Computed values

compound & functional & In Hirshfeld charge (first product) [e] & new Cl–H bond length in the second product [Å] & Mayer bond order between the newly bonded Cl and H atoms in the second product & Hirshfeld (stockholder) charge on the second product's Cl atom [e] \\
\hline
gas-phase abstraction reaction of Cl atoms with In(CH$_{3}$)$_{3}$ to give In(CH$_{2}$)(CH$_{3}$)$_{2}$ and HCl & ωB97X-D3(BJ) & 0.58 & 1.28 & 0.99 & -0.13 \\